Compound & Symmetry & Functional & Remark & Energy relative to the composition-weighted average of Cs$_{2}$PbGeI$_{6}$ and Cs$_{2}$PbGeBr$_{6}$ in their Fm-3m forms [meV per atom] \\
\hline
Cs$_{2}$PbGeI$_{4}$Br$_{2}$ & I4/mmm & DFT-PBEsol & doubtful: the cell and its end members may not have kept one structure & 4.060 \\